Simulation summary

PdTa4S8 (palladium tantalum sulfide) (P6_3/mmc) was studied in r2SCAN meta-GGA, where its bulk modulus (K) equals 72.2 GPa. Within r2SCAN meta-GGA, La2Mn12P7 (P-6) is found to have a mean atoms-in-molecules (AIM) charge on La of 1.41 e, a mean atoms-in-molecules (AIM) charge on Mn of 0.62 e and a mean atoms-in-molecules (AIM) charge on P of -1.46 e. Within r2SCAN meta-GGA, IrF4 (iridium(IV) fluoride) (P2_12_12_1) is found to have a valence band edge splitting ΔE_v between spin channels of 0.20 eV and an E_CBM(opposite spin) − E_CBM of 1.30 eV. Within r2SCAN meta-GGA, Ac4O2Se3F2 (P-3m1) is found to have a shortest Ac–O distance of 2.46 Å, a shortest Ac–F distance of 2.50 Å and a shortest Ac–Se distance of 3.26 Å. Within r2SCAN meta-GGA, Y6Ag2Ge (yttrium silver germanide) (P-62m) is found to have a 4d-projected electron count per Y site in the occupied bands of 2.0, an Y 4d-band center vs. E_F (occupied states) of -1.38 eV, a 4d-projected electron count per Ag site in the occupied bands of 9.7, an Ag 4d-band center vs. E_F (occupied states) of -5.00 eV, a 4s-projected electron count per Ge site in the occupied bands of 1.3 and a Ge 4s-band center vs. E_F (occupied states) of -8.54 eV. SrAu12Al6 (R-3m) was studied in r2SCAN meta-GGA, where its mean Sr Bader volume equals 19.6 Å³, its mean Au Bader volume equals 24.5 Å³ and its mean Al Bader volume equals 7.0 Å³. Within r2SCAN meta-GGA, Cs2Cr2O7 (cesium chromium oxide) (C2/c) is found to have a hole mass parallel to the c-axis of 26 m0 and a m_h* (∥ b) of 36 m0. YCu4P3 (yttrium copper phosphide) (P4/nmm) was studied in r2SCAN meta-GGA, where its P–P nearest-neighbor distance equals 2.22 Å, its shortest Cu–P distance equals 2.35 Å and its shortest Y–P distance equals 2.97 Å. Within r2SCAN meta-GGA, CsPdAlF6 (cesium palladium aluminum fluoride) (Pnma) is found to have a calculated E_gap of 1.99 eV. Within r2SCAN meta-GGA, Li4RuTcO6 (lithium ruthenium technetium oxide) (C2) is found to have a mean Li Bader volume of 2.8 Å³, a mean Ru Bader volume of 10.7 Å³, a mean Tc Bader volume of 9.9 Å³ and a mean O Bader volume of 12.3 Å³. Within r2SCAN meta-GGA, intermetallic Zr4MnBi (Pnma) is found to have a ΔE_f of -0.23 eV per atom. intermetallic BaMg4Zn2 (Cmmm) was studied in r2SCAN meta-GGA, where its mean atoms-in-molecules (AIM) charge on Ba equals 1.16 e, its mean atoms-in-molecules (AIM) charge on Mg equals 0.62 e and its mean atoms-in-molecules (AIM) charge on Zn equals -1.81 e. Within r2SCAN+rVV10, AlIn2SbSe6 (C2/c) is found to have a V/N of 30.0 A^3/atom. C32H26O6 (P-1) was studied in r2SCAN+rVV10, where its ΔE_f equals -0.16 eV per atom. C9H8Cl2O (P2_1/c) was studied in r2SCAN+rVV10, where its mean C Bader volume equals 9.8 Å³, its mean H Bader volume equals 6.2 Å³, its mean O Bader volume equals 16.8 Å³ and its mean Cl Bader volume equals 31.1 Å³. In3UI2Br6 (C2/m) was studied in r2SCAN+U, where its ΔE_f equals -1.05 eV per atom.